Crystal & Space group & Case & Method & WF [eV] \\
\hline
WSiGe & Cmmm, #65 & (010) facet, 11.9 Å thick film & LDA & 4.59 \\
LaGa$_{2}$ & - & slab cut parallel to the (11-20) plane, thickness ~8 Å, Si replacing the outermost Ga atoms & PBE & 3.84 \\